First-principles data

NaCsGeBr6 (F-43m) by PBEsol+D3 (remark: doubtful) -> v_L (polycrystal) 2.648 km s⁻¹, speed of sound (shear waves, polycrystal) 1.309 km s⁻¹, Debye temperature from elastic wave velocities 134.2 K
MgZnAl4O8 (F-43m, no. 216) by MACE-MPA-0 (machine-learned potential) -> v_L (polycrystal) 9.033 km s⁻¹, speed of sound (shear waves, polycrystal) 4.992 km s⁻¹, Debye temperature from elastic wave velocities 775.5 K
In2Ga2P2SbAs (P1, no. 1) by PET-MAD-S 1.6 (machine-learned potential) -> v_L (polycrystal) 4.505 km s⁻¹, speed of sound (shear waves, polycrystal) 2.524 km s⁻¹, Debye temperature from elastic wave velocities 283.7 K
TiGe (F-43m, no. 216), in the unit cell of SnGe by PET-OMat-S (machine-learned potential) -> v_L (polycrystal) 2.761 km s⁻¹, speed of sound (shear waves, polycrystal) 0.307 km s⁻¹, Debye temperature from elastic wave velocities 33.68 K
GaAl3As3Sb (Ima2, no. 46) by PET-OMat-S (machine-learned potential) -> v_L (polycrystal) 5.099 km s⁻¹, speed of sound (shear waves, polycrystal) 2.955 km s⁻¹, Debye temperature from elastic wave velocities 333.0 K
ordered Cd0.25Hg0.75Te (P-43m, no. 215) by GGA-PBEsol -> v_L (polycrystal) 2.869 km s⁻¹, speed of sound (shear waves, polycrystal) 1.384 km s⁻¹, Debye temperature from elastic wave velocities 142.3 K
wurtzite GeC (P63mc), started as wurtzite by GGA-PBEsol -> v_L (polycrystal) 8.125 km s⁻¹, speed of sound (shear waves, polycrystal) 5.093 km s⁻¹, Debye temperature from elastic wave velocities 731.8 K
Na3BiSe4 (I-43m) by PET-OMAD-S (machine-learned potential) -> v_L (polycrystal) 2.576 km s⁻¹, speed of sound (shear waves, polycrystal) 1.216 km s⁻¹, Debye temperature from elastic wave velocities 138.6 K